ωB97X-D3(BJ) run on the product complex of the gas-phase ligand exchange HfI4 + Al(N(CH3)2)3 → Hf(N(CH3)2)I3 + Al(N(CH3)2)2I, singlet finished: relative entropy at 298 K and 1 bar (vs. separated reactants) = -207.4 J/(mol K), length of the additional Hf-N bond between the two reactants = 2.24 angstrom, Hf-N MBO (additional reactant–reactant bond) = 0.67, Hirshfeld partial charge summed over the first reactant's atoms = -0.12 e
r2SCAN with HSE06 band edges run on ordered AlSb0.125As0.875 (F-43m), boron on the aluminum site, an ordered alloy, on the 16e site with 3 As + 1 Sb neighbours at a mean 2.49 Å, with the pure elements as reservoirs (remark: not checked against measurements) finished: midgap formation energy = 1.94 eV, defect charge state q (E_F at midgap) = 0.00 e
harmonic transition-state theory on r2SCAN+rVV10//rev-vdW-DF2 run on CH3C(CH3)NH* → CH3C(CH3)N* + H* on the Al-terminated Ni2Al3(10-11) surface (remark: the same calculation in rev-vdW-DF2 missed its lab check on barriers; the surface itself rearranges) finished: log10 of the forward rate constant in s⁻¹ at 200 °C = -2.2, log10 of the forward rate constant in s⁻¹ at 300 °C = 0.6, log10 of the forward rate constant in s⁻¹ at 400 °C = 2.5, log10 of the reverse rate constant in s⁻¹ at 300 °C, per site at unit coverages = -2.7, base-10 logarithm of the reactive sticking coefficient at 300 °C = 0.0
r2SCAN+rVV10 run on low-density a-SiO2, reaction Si-O + H2 → Si-H + H-O of one molecule with one Si-O bond, at one 1.64 Å bond picked for a low product, with the attacked Si bonded to 4 O, and the leaving O to 2 Si at an angle of 134° to the bond (remark: this method missed its lab check on reaction energies; the glass is a bond-switching model) finished: ΔE_rxn (vs. free molecule + empty glass, negative = favourable) = 0.42 eV
PBEsol ΔSCF on HSE06 geometries run on amorphous InGaZnO4 with an amorphous Al2O3 overlayer, Al atom (bonded to 5 O at 1.83 to 1.93 Å and 1 F at 2.08 Å; bonded to the added F; 1.2 Å into the amorphous Al2O3 from the interface) at W on Ga's site with added F (charge +2; at the interface) in a stack (remark: atoms' shifts narrowly missed their lab check; one small model of the interface; includes a wider rearrangement of the stack; atoms move off their sites; the frozen core made Al's shifts 12% off in test molecules) finished: change in the same atom's Al 2p binding energy on introducing the defect = 0.73 eV, initial-state contribution to the Al 2p core-level shift relative to the same atom without the defect = 0.65 eV, screening part of the defect-induced Al 2p core-level shift (same atom, with vs. without the defect) = 0.08 eV
hybrid DFT (HSE06) run on wurtzite GaN (P6_3mc), osmium on the gallium site, charge +3, spin 1, about C3v symmetry, nucleus: Ga with 4 N at 1.92 to 2.08 Å, 3.29 Å from the atom with the most spin, mean of 3 alike finished: ⁶⁹Ga quadrupolar coupling constant C_Q = 42.8 MHz, η_EFG = 0.02, net unpaired spin inside the atomic Voronoi polyhedron = 0.012 electrons, s-orbital spin population in the atom's PAW sphere = 0.001 electrons, PAW-sphere p spin population of the atom = 0.009 electrons, d contribution to the site's PAW-sphere spin magnetisation = 0.004 electrons
PBEsol ΔSCF on r2SCAN geometries run on β-Ga2O3 (C2/m), Ca on Ga's site next to Zr on Ga's site, charge 0, on the Ga site with 6 O at 1.94 to 2.07 Å, atom: Ca with 6 O at 2.16 to 2.35 Å, part of the defect (remark: such values missed their lab check, which had only other elements) finished: Ca 2p core-level binding energy shift relative to substitutional Ca on the Ga site in charge state -1 = 0.49 eV
DFT (r2SCAN) run on Ti2AlN (P63/mmc), Pt on Ti's site (remark: not checked against measurements) finished: heat of solution of platinum (references: bulk Pt and bulk Ti) = 1.88 eV